gas-phase electron-impact dissociative ionization SnH(OH)3 + e⁻ → H⁺ + Sn(OH)3 + 2e⁻ by B2GP-PLYP-D3(BJ)//ωB97X-D3(BJ) (remark: not checked against measurements) => reaction threshold energy from thermochemistry at 0 K 16.54 eV
outward hopping of atomic H at the Pd(100) facet, 1.6 H/nm², most stable site at 2.15–4.3 Å depth → most stable site at depth ≤ 2.15 Å by r²SCAN+rVV10 on rescaled rev-vdW-DF2 geometries => ZPE-uncorrected overall barrier 0.12 eV
p(2×2)-O/Ir(111) (0.25 ML, fcc hollow), surface O atom (bonded to Ir, and to Si of the adsorbate; 0.8 Å above the adsorbate-free surface's top heavy atom) beside reacted SiH2 (split into SiH (on Ir and O) and H (on Ir)), θ = 0.98 nm⁻² by r²SCAN+rVV10 (remark: other products may be lower) => bond distance R(O–Ir) 2.07 angstrom, length of the O-Si bond to the adsorbed species 1.62 angstrom
M-phase (P21/c) ZrO2 (001) film with 6 layers of metal ions and vacuum on both sides, adsorbate density 1 NH3/27 Å² on each face by r²SCAN on r²SCAN+rVV10 geometries (remark: not checked against measurements) => surface energy (mean of both faces, relative to the crystal and free NH3 at 0 K) 0.8 J/m², energy with respect to the bulk monoclinic (P21/c) phase and isolated NH3 at 0 K 225.3 meV per cation, reaction energy per NH3 taken up by the bare film (negative if exothermic) -1.295 eV
gaseous PBr, name: phosphorus monobromide by ωB97M-V without VV10//ωB97X-D3(BJ) => μ 0.38 D
ring-opening reaction of cyclo[CCCH(O)CHCHCH]* to adsorbed CCHCHCHCH(C)O over Ru(10-11) by rev-vdW-DF2 (remark: this method missed its lab check) => activation energy from the adsorbed reactant 1.00 eV
YAl3N4 in Cm, interstitial Cu, an ordered alloy by DD-RSH-CAM (remark: this charge state isn't settled) => nearest-neighbor Cu-N distance (charge state +3) 1.89 angstrom, nearest-neighbor Cu-N distance (charge state +1) 1.84 angstrom, nearest-neighbor Cu-N distance (charge state -1) 2.21 angstrom
beryllium-doped tetragonal HfO2 (space group P42/nmc) with Be on 3.12% of its cation sites and compensating vacancies on 1.56% of its O sites, in-plane lattice fixed to the polar phase's (111) plane at +2% biaxial strain, most stable orientation of this phase, one Hf31BeO63 special quasirandom structure by r²SCAN+rVV10 (remark: this method missed its lab check; the tetragonal cell is distorted, and is tetragonal only on average) => tr(ε^S)/3 (static, relative) 27.4, static ε^S33 in the film frame, fourfold axis at ~55° to the film normal 24.0, minimum principal value of the static relative permittivity tensor at fixed strain 20.1, middle principal static relative permittivity at fixed strain 27.6, highest principal static relative permittivity at constant strain 34.5
isolated Al⁰–Hf⁰ atom pair, most stable electronic state found, E = 0 for the dissociated atoms by scalar-relativistic Hartree-Fock (remark: not checked against measurements) => pair potential V(r) at r = 0.25 Å 8876.5 eV, pair potential V(r) at r = 0.3 Å 5619.9 eV, pair potential V(r) at r = 0.35 Å 3738.1 eV, pair potential V(r) at r = 0.4 Å 2595.2 eV, pair potential V(r) at r = 0.45 Å 1855.1 eV, pair potential V(r) at r = 0.5 Å 1346.7 eV
monoclinic Ga2O3, tin at the gallium position, direction-averaged, octahedral Ga position, defect charge +1, N_defect = 1 x 10^20 cm^-3, carrier scattering of phonons omitted by PBEsol (partly with r²SCAN force constants) + T-matrix and Boltzmann transport (remark: the same calculation in r2SCAN missed its lab check on dopants that give free carriers; the defect's scattering is probably a little low) => lattice thermal conductivity κL at room temperature including only the force-constant perturbation of the defect 16.4 W/mK
HBr adsorbed on an aluminum-terminated γ-TiAl(110) slab by rev-vdW-DF2 => ΔZPE_ads 0 eV, net charge of the adsorbed species by Bader analysis -0.16 e, work function change upon adsorption at one adsorbate per 1.37 nm² 0.26 eV, top harmonic vibrational frequency of the adsorbed species 1899 cm^-1
gaseous GaMe(OSiH3), name: methyl(siloxo)gallium by ωB97M-V without VV10//ωB97X-D3(BJ) => μ 2.10 D
hydrogenated amorphous silicon nitride (SiN:H) with 20% H (modelled as Si44N62H26), reaction Si-N + NH3 → Si-NH2 + H-N of one molecule with one Si-N bond, at one 1.75 Å bond picked as typical, with the attacked Si bonded to 4 N, and the leaving N to 3 Si at angles of 116° and 125° to the bond by r²SCAN+rVV10 (remark: the glass is a bond-switching model) => change in zero-point energy on forming the prereaction complex from the gas-phase molecule and the empty glass 0.11 eV
CH3NH2 adsorbate on the Co/Si-terminated CoSi(100) facet by detailed balance with unit sticking on r²SCAN+rVV10//rev-vdW-DF2 (remark: the same calculation in rev-vdW-DF2 missed its lab check on binding energies; the slab's lower magnetic state isn't used) => desorption rate constant at 200 °C, log10(k/s⁻¹) 0.7, desorption rate constant at 300 °C, log10(k/s⁻¹) 3.5, desorption rate constant at 400 °C, log10(k/s⁻¹) 5.4
hydrogenated a-SiC containing 42 atom % H (Si40C44H60 supercell), one HF molecule, static structure, most stable location in one simulation box, center-to-nearest-atom distance in undisturbed glass: 2.38 Å, shortest contact: H···C 1.79 Å by r²SCAN+rVV10 (remark: the glass is a bond-switching model) => q_Bader(molecule) -0.09 e, separation of the bonded atoms in the molecule 0.970 angstrom, maximum atomic displacement of the glass 0.07 angstrom, strain energy of the glass network 0.05 eV
gas-phase dissociative ionization e⁻ + GaH3(NMe3) → GaH2(NMe3)⁺ + H + 2 e⁻ by B2GP-PLYP-D3(BJ)//ωB97X-D3(BJ) (remark: not checked against measurements) => reaction threshold energy from thermochemistry at 0 K 8.74 eV
Pca2₁ HfO2 with 3.12% Ce on the cation sites, at zero stress, single quasirandom Hf31CeO64 supercell without domain walls, tensor axes: 1 long axis, 3 along P (P = 0 in fluorite) by HSE06 (remark: not checked against measurements) => piezoelectric modulus e33 -1.34 C m⁻², piezoelectric modulus e31 -1.85 C m⁻², piezoelectric modulus e32 -1.42 C m⁻², piezoelectric modulus e15 -0.29 C m⁻², piezoelectric modulus e24 0.54 C m⁻²
polar orthorhombic (Pca21) Hf0.5Zr0.5O2 with Al on 12.5% of the cation sites, Si on 6.25% of the cation sites and compensating vacancies on 3.12% of the O sites, stress-free, one quasi-random Hf13Zr13Al4Si2O62 cell, single domain, axis 1 the long one and 3 along the polarization as counted from fluorite by HSE06 (remark: not checked against measurements; the polar phase is strongly distorted) => C44 65 GPa, C55 28 GPa, C66 77 GPa
amorphous Ga-Zn mixed oxide with a molar Ga-to-Zn ratio of 1:1, Ga atom (neighbours O at 1.83, 1.83 and 1.92 Å; nearest metal Ga at 2.61 Å; 4.38 Å from the defect) with the most spin in its sphere at an O vacancy holding one H (charge 0; as H on metal; the missing O was bonded to 3 Ga; nearest metals Ga at 1.8 Å, Ga at 1.9 Å, Ga at 2.3 Å, Zn at 3.1 Å and Zn at 3.2 Å) by HSE06 on r²SCAN geometries (remark: not checked against measurements; a learned potential made the glass; this method's Ga and In couplings were 30 to 70% too small in two measured radicals; the isotropic part lacks core polarization; this form is never the stable one in HSE06) => Fermi contact term of the ⁶⁹Ga nucleus 1654 MHz, ⁶⁹Ga principal hyperfine coupling (smallest in magnitude) 1584 MHz, ⁶⁹Ga hyperfine coupling Ayy (intermediate-magnitude principal value) 1588 MHz, largest-magnitude principal value of the ⁶⁹Ga hyperfine tensor 1790 MHz
wurtzite Al0.75Sc0.25N:Be (18.8% of cation sites) with compensating N vacancies (6.25% of N sites), fully relaxed, single Al27Sc12Be9N45 SQS by r2SCAN (remark: the same calculation in r2SCAN+rVV10 missed its lab check) => kt² 21.8 %
bixbyite In2O3 in Ia-3, F on O's site next to interstitial F, in its lowest form at each charge by r2SCAN (remark: not checked against measurements) => relaxation volume ΔV_rel of the 0 charge state 7.1 Å³, min. slope of formation energy vs. (001) biaxial tensile strain across orientational variants of the defect, charge 0 -100 meV/%, largest (most positive or least negative) strain derivative of the formation energy among defect orientations, (001) biaxial tension, q = 0 -60 meV/%, lowest slope of formation energy vs. tensile strain among defect orientations, uniaxial stress along [110], charge 0 -58 meV/%, strain derivative of the defect formation energy for uniaxial stress along [110] (tensile strain positive), charge state 0, maximum over defect orientations 4 meV/%
tetragonal (P42/nmc) ZrO2 co-doped with 6.25 at.% Sc and 6.25 at.% Nb (cation basis), fully relaxed, single Zr28Sc2Nb2O64 SQS by r²SCAN+rVV10 => effective CN of Sc 6.5, mean bond distance of Sc to its bonded neighbours 2.171 angstrom, effective CN of Zr 6.6, mean bond distance of Zr to its bonded neighbours 2.150 angstrom, effective CN of Nb 4.5, mean bond distance of Nb to its bonded neighbours 1.942 angstrom
cation–anion co-doped tetragonal Hf0.5Zr0.5O2 (P42/nmc) with Ta on 6.25% of cation sites and N on 3.12% of anion sites, fully relaxed, single Hf15Zr15Ta2O62N2 SQS by r2SCAN (remark: the same calculation in r2SCAN+rVV10 missed its lab check; the tetragonal cell is distorted, and is tetragonal only on average; the cell is held, and may deform if free; functionals disagree widely) => tr(ε^S)/3 (static, relative) 39.0, minimum principal value of the static relative permittivity tensor at fixed strain 19.4, middle principal static relative permittivity at fixed strain 44.8, highest principal static relative permittivity at constant strain 52.7
w-GaN with 12.5% Zr and 4.17% compensating vacancies on the cation sublattice, fully relaxed, single Ga40Zr6N48 SQS by HSE06 (remark: not checked against measurements) => clamped static relative permittivity perpendicular to the c axis 10.12, clamped static relative permittivity along the c axis 14.62
H diffusion into the Si-terminated (112) surface of tetragonal MoSi2, H at 1.2 at./nm², from its strongest binding site on the surface to its strongest within 2.15 Å below it, uncorrected for tunneling by RPBE + harmonic transition-state theory on rescaled rev-vdW-DF2 geometries and vibrations (remark: not checked against measurements) => log₁₀(k/s⁻¹) at 200 °C -5.8, log₁₀(k/s⁻¹) at 300 °C -2.5, log₁₀(k/s⁻¹) at 400 °C -0.1
gaseous Mo(NtBu)2(OH)2⁻, doublet, anion of: bis(tert-butylimido)dihydroxomolybdenum by ωB97X-D3(BJ) => max. bond angle N-Mo-O 115 degrees, O–Mo–O angle 83 degrees
PtSi(010) surface (MnP prototype) with one oxygen adatom per simulation cell, surface cell area 134 Å² by PBEsol + SOC + Boltzmann transport (remark: the same calculation in r2SCAN missed its lab check on pure metals) => degree of diffuse electron scattering, 1 - p (0 when purely specular) 0.708, direction-averaged (ρ − ρ_bulk)·d per surface of a thick film 19.65 μΩ cm nm, Δρ·d per surface, thick-film limit, I ∥ [100] 18.91 μΩ cm nm, Δρ·d per surface, thick-film limit, I ∥ [001] 20.35 μΩ cm nm, diffuse scattering cross-section per defect, σ_diff 52.5 Å², resistivity-thickness product increment from surface defects, per unit areal density (1 nm⁻²), referenced to the clean surface 14.58 μΩ cm nm
Al3Zr in Pm-3m, #221 by RPBE + defect scattering theory (remark: not checked against measurements; this defect holds the excess only above a site fraction of about 8e-04 at 400 °C) => residual resistivity per at.% excess Zr in the dilute limit, with Zr_Al antisite defects 18.3 μΩ-cm
P42/nmc HfO2 containing 6.25 cation% Al, 6.25 cation% Y and compensating vacancies on 3.12% of O sites, fully relaxed, single Hf28Al2Y2O62 SQS by r²SCAN+rVV10 (remark: not checked against measurements; the tetragonal cell is distorted, and is tetragonal only on average) => direction-averaged optical permittivity 4.56
gaseous MnOCl2, name: dichlorooxomanganese by binary-encounter-Bethe (BEB) theory on Hartree-Fock orbitals with an ωB97M-V threshold (remark: not checked against measurements; its ionization threshold is unsure; Hartree-Fock's electronic state may differ from DFT's) => total cross section for ionization by electron impact at 100 eV 9.55 Å², total cross section for ionization by electron impact at 200 eV 7.86 Å², total cross section for ionization by electron impact at 500 eV 4.81 Å², total cross section for ionization by electron impact at 1000 eV 2.97 Å²
AlSb in F-43m, Ga on Al's site, neutral, 1e20 defects/cm³ by PBEsol (partly with r²SCAN force constants) + T-matrix and Boltzmann transport (remark: the same calculation in r2SCAN missed its lab check) => average rate of phonon scattering by defects at 0.5 THz from bond-stiffness changes alone 0.00069 ns⁻¹, average rate of phonon scattering by defects at 1 THz from bond-stiffness changes alone 0.022 ns⁻¹, average rate of phonon scattering by defects at 1.5 THz from bond-stiffness changes alone 0.46 ns⁻¹, average rate of phonon scattering by defects at 2 THz from bond-stiffness changes alone 1.8 ns⁻¹, average rate of phonon scattering by defects at 3 THz from bond-stiffness changes alone 0.41 ns⁻¹
monoclinic HfO2 in P21/c, Pd on Hf's site, net spin 0 μB at charge 0 and 1 μB at charge -1 by r²SCAN + one-dimensional multiphonon theory with HSE06 coupling (remark: the host also self-traps holes; other routes probably dominate; depends on where the coupling is taken; such values missed their lab check badly, and real capture can be far faster) => hole trapping cross-section at room temperature, direct multiphonon mechanism, trap charge -1 before capture 2.1e-18 cm²